DFT results

Crystal  Case  Theory  Remark  Result
a-In–Ga–Zn–O with cation ratio In:Ga:Zn = 2:1:2  O atom (neighbours Ga at 1.81 Å (which has 4 O), Ga at 1.83 Å (4 O), Zn at 1.93 Å (4 O); 2.66 Å from the defect) at interstitial H (charge -1; as H on metal; nearest metals In at 1.8 Å, In at 2.2 Å, Ga at 2.7 Å, Zn at 2.8 Å and Ga at 2.9 Å)  r2SCAN meta-GGA  such values missed their lab check; a learned potential made the glass; usually not the lowest form at this charge  ¹⁷O C_Q 5.14 MHz; η_Q 0.08
a-In–Ga–Zn–O with cation ratio In:Ga:Zn = 2:1:3  O atom (bonded to 1 Ga and 2 Zn; 3.19 Å from the defect) at an O vacancy (charge 0; the missing O was bonded to 2 In and 2 Zn; nearest metals In at 1.6 Å, Zn at 1.8 Å, In at 2.3 Å, Zn at 2.5 Å and Zn at 3.4 Å)  HSE06 on r2SCAN geometries  such values missed their lab check; a learned potential made the glass  ¹⁷O C_Q 5.87 MHz
a-In–Ga–Zn–O with cation ratio In:Ga:Zn = 4:1:1  O atom (bonded to 2 In, 1 Ga and 1 Zn; 3.52 Å from the defect) at an O vacancy (charge 0; the missing O was bonded to 2 In, 1 Ga and 1 Zn; nearest metals Zn at 1.7 Å, Ga at 2.0 Å, In at 2.4 Å, In at 2.6 Å and Ga at 3.2 Å)  r2SCAN meta-GGA  such values missed their lab check; a learned potential made the glass  ¹⁷O C_Q -2.57 MHz; η_Q 0.11
amorphous ternary oxide containing gallium and zinc in a mole ratio of 2 to 1  O atom (bonded to 2 Ga and 1 Zn; 3.36 Å from the defect) (the lower in coupling of 2 such) at an O vacancy with two H 3.4 and 5.8 Å away (charge +2; as one H on metal and a hydroxyl; the missing O was bonded to 2 Ga and 1 Zn; the metals nearest to the vacant site are Ga at 1.7 Å, Ga at 2.0 Å, Zn at 2.2 Å, Ga at 3.3 Å and Zn at 3.4 Å)  HSE06 on r2SCAN geometries  such values missed their lab check; a learned potential made the glass; includes a lasting rearrangement of the glass  ¹⁷O C_Q 4.71 MHz
amorphous ternary oxide containing gallium and zinc in a mole ratio of 1 to 1  O atom (bonded to 1 Ga and 2 Zn; 2.82 Å from the defect) at an O vacancy holding one H (charge -1; as H on metal; the missing O was bonded to 2 Ga and 2 Zn; nearest metals Ga at 1.7 Å, Zn at 2.1 Å, Ga at 2.3 Å, Zn at 2.4 Å and Zn at 2.8 Å)  HSE06 on r2SCAN geometries  such values missed their lab check; a learned potential made the glass; it may ionize in a larger cell; metals trap two of the electrons  ¹⁷O C_Q 5.66 MHz
a-In–Ga–Zn–O with cation ratio In:Ga:Zn = 1:3:2  O atom (bonded to 2 Ga and 1 Zn; 3.53 Å from the defect) at an O vacancy (charge 0; the missing O was bonded to 1 In, 2 Ga and 1 Zn; nearest metals In at 1.6 Å, Ga at 2.0 Å, Zn at 2.1 Å, Ga at 2.2 Å and Zn at 3.6 Å)  HSE06 on r2SCAN geometries  such values missed their lab check; a learned potential made the glass  ¹⁷O C_Q 5.92 MHz
amorphous ternary oxide containing indium and zinc in a mole ratio of 1 to 2  O atom (bonded to 2 In and 2 Zn at 1.98 to 2.15 Å), defect-free, quenched sample 6  r2SCAN meta-GGA  such values missed their lab check; a learned potential made the glass; the sign means little, as η is near 1  ¹⁷O C_Q 1.82 MHz; η_Q 0.99
amorphous In-Zn oxide (In:Zn = 2:1)  O atom (neighbours Zn at 1.96 Å (which has 4 O), In at 2.10 Å (6 O), In at 2.22 Å (5 O); 2.36 Å from the defect) at an O vacancy with one H 4.4 Å away (charge -1; as H on metal; the missing O was bonded to 2 In and 2 Zn; the metals nearest to the vacant site are In at 1.8 Å, In at 2.0 Å, Zn at 2.2 Å, Zn at 3.2 Å and In at 3.5 Å)  r2SCAN meta-GGA  such values missed their lab check; a learned potential made the glass; the structure isn't a minimum in HSE06; it may ionize in a larger cell; metals trap two of the electrons, and in HSE06 such forms are almost never as stable as charge +1  ¹⁷O C_Q 4.82 MHz; η_Q 0.51
amorphous ternary oxide containing indium and gallium in a mole ratio of 3 to 1  O atom (bonded to 4 In at 2.13 to 2.24 Å), defect-free, quenched sample 7  r2SCAN meta-GGA  such values missed their lab check; a learned potential made the glass  ¹⁷O C_Q 2.75 MHz; η_Q 0.89
amorphous Ga-Zn oxide (Ga:Zn = 5:1)  O atom (bonded to 3 Ga; 3.45 Å from the defect) at an O vacancy (charge 0; the missing O was bonded to 3 Ga; nearest metals Ga at 1.5 Å, Ga at 1.6 Å, Ga at 2.3 Å, Ga at 3.4 Å and Ga at 3.4 Å)  LAK on r2SCAN geometries  such values missed their lab check; a learned potential made the glass  ¹⁷O C_Q 3.23 MHz
am-In2O3  O atom (bonded to 3 In; 3.70 Å from the defect) at interstitial H (charge -1; as H on metal; nearest metals In at 1.9 Å, In at 2.7 Å, In at 2.9 Å, In at 3.1 Å and In at 3.2 Å)  r2SCAN meta-GGA  such values missed their lab check; a learned potential made the glass; usually not the lowest form at this charge; the sign means little, as η is near 1  ¹⁷O C_Q 1.90 MHz; η_Q 0.94
amorphous ternary oxide containing indium and gallium in a mole ratio of 1 to 2  O atom (bonded to 1 In and 2 Ga; 3.22 Å from the defect) at an O vacancy (charge 0; the missing O was bonded to 1 In and 2 Ga; nearest metals Ga at 1.7 Å, In at 1.8 Å, Ga at 2.4 Å, Ga at 3.4 Å and Ga at 3.4 Å)  LAK on r2SCAN geometries  such values missed their lab check; a learned potential made the glass; it may ionize in a larger cell  ¹⁷O C_Q 4.25 MHz
a-In–Ga–Zn–O with cation ratio In:Ga:Zn = 1:3:6  O atom (bonded to 2 Ga and 1 Zn; 2.62 Å from the defect) at interstitial H (charge -1; as H on metal; nearest metals Zn at 1.6 Å, Zn at 1.7 Å, Zn at 2.8 Å, Zn at 2.8 Å and Ga at 2.9 Å)  LAK on r2SCAN geometries  such values missed their lab check; a learned potential made the glass; usually not the lowest form at this charge; includes a lasting rearrangement of the glass  ¹⁷O C_Q 5.60 MHz
a-In–Ga–Zn–O with cation ratio In:Ga:Zn = 1:1:2  O atom (bonded to 2 Ga and 1 Zn; 3.21 Å from the defect) at interstitial H (charge -1; as H on metal; nearest metals Ga at 1.7 Å, Zn at 1.8 Å, Zn at 2.3 Å, Ga at 2.4 Å and Ga at 3.5 Å)  r2SCAN meta-GGA  such values missed their lab check; a learned potential made the glass; usually not the lowest form at this charge  ¹⁷O C_Q 5.44 MHz; η_Q 0.18
amorphous ternary oxide containing indium and gallium in a mole ratio of 1 to 1  O atom (bonded to 2 In and 1 Ga at 1.88 to 2.32 Å), defect-free, quenched sample 7  r2SCAN meta-GGA  such values missed their lab check; a learned potential made the glass  ¹⁷O C_Q 7.25 MHz; η_Q 0.23
a-In–Ga–Zn–O with cation ratio In:Ga:Zn = 3:2:1  O atom (bonded to 1 In, 1 Ga and 1 Zn at 1.86 to 2.04 Å), defect-free, quenched sample 5  HSE06 on r2SCAN geometries  such values missed their lab check; a learned potential made the glass  ¹⁷O C_Q 4.12 MHz